DFT results

lead bismuth oxide Pb4Bi2O7 (No. 42); r2SCAN+rVV10; magnetic moment 0.00 μ_B/atom
NaHTe (R3m); DFT-r2SCAN; magnetic moment 0.00 μ_B/atom
2H-NbLiS2; DFT-r2SCAN; magnetic moment 0.00 μ_B/atom
La-Pd-In compound LaPdIn (No. 189); DFT-r2SCAN; magnetic moment 0.00 μ_B/atom
Mo-Pt compound MoPt (No. 123); DFT-r2SCAN; magnetic moment 0.00 μ_B/atom
Cs4HgP2 (R-3m); r2SCAN+rVV10; magnetic moment 0.00 μ_B/atom
ordered Cs1.75Rb0.25Te0.5S2.5 (No. 1); r2SCAN+rVV10; magnetic moment 0.00 μ_B/atom
AgRhS2 (Fd-3m); DFT-r2SCAN; magnetic moment 0.00 μ_B/atom
Cs-In compound CsIn3 (No. 119); DFT-r2SCAN; magnetic moment 0.00 μ_B/atom
manganese zirconium iodide MnZr6I12 (No. 148); r2SCAN+rVV10 (remark: the magnetic order is undecided); magnetic moment 0.00 μ_B/atom
Sr2PH (Fm-3m); r2SCAN+rVV10; magnetic moment 0.00 μ_B/atom
ordered CsSnI0.5Br2.5 (No. 127); r2SCAN+rVV10; magnetic moment 0.00 μ_B/atom
scandium rhodium bromide Sc2RhBr2 (No. 139); r2SCAN+rVV10 (remark: the magnetic order is undecided); magnetic moment 0.04 μ_B/atom
ScHfRu2 (Fm-3m); DFT-r2SCAN; magnetic moment 0.00 μ_B/atom
barium antimonide BaSb3 (No. 221); r2SCAN+rVV10; magnetic moment 0.00 μ_B/atom
Mg-Pd-In compound Mg2PdIn2 (No. 107); r2SCAN+rVV10; magnetic moment 0.00 μ_B/atom